Calculations on Sn on Cd's site in CdSnF6 (R-3) with r2SCAN with HSE06 band edges (remark: further charges may be stable) yield a spectral width of the emission at T = 300 K (h⁺ capture, initial q = 0) of 0.80 eV. With DFT (r2SCAN), we obtain for the (112) surface plane of tetragonal La2Ni4GaSb3 (P-4m2, tetragonal) (top layer NiSb, then La2Ni2GaSb) a direction-averaged surface stress (tensile positive) of 0.1 N/m. With DFT (r2SCAN), we obtain for an excess electron self-trapped as a small polaron in wurtzite BeSe (P6_3mc, hexagonal) (remark: no self-trapped carrier was found) a polaron self-trapping energy of 0.00 eV. Calculations on the (110) surface plane of cubic perovskite BaSnO3 (top layer half a layer of O, then BaSnO, from the bulk band edges) with hybrid DFT (HSE06) yield an electron affinity of 5.04 eV. When BaSnO3 (Pm-3m) is measured, the electron affinity is 3.91 eV. Calculations on a dilute Cu impurity in hexagonal HfRhGa (P-62m, hexagonal) with DFT (r2SCAN) (remark: it replaces Rh) yield a heat of solution ΔH_sol at the solubility limit of -0.17 eV and a ΔV on adding the solute of -1.4 Å³ per solute atom. Calculations on a W_Nb center in tetragonal scheelite LuNbO4 with DD-RSH-CAM (remark: further charges may be stable) yield a (0/+) CTL above the VBM of 4.37 eV and a (0/+) CTL below the CBM of 2.10 eV. With DFT (r2SCAN), we obtain for Ni migration by the interstitial mechanism in MgO (Fm-3m) (rock-salt, charge 0) an energy barrier for three-dimensional migration of 0.57 eV. Calculations on copper diffusing interstitially in rutile TiO2 (doubly positive, unpaired electrons: 1) with RPA+ on HSE06's orbitals (remark: this method missed its lab check) yield an activation energy for migration along [0 0 1] of 0.27 eV.